Calculated properties

compound & functional & remark & energy of the defect at the boundary minus that of the same defect in bulk NiSi [eV] \\
\hline
diffusion of the interstitial H along the (101) twin boundary in MnP-type NiSi & r²SCAN & not checked against measurements; some host atoms leave their sites in the lowest form & -0.78 \\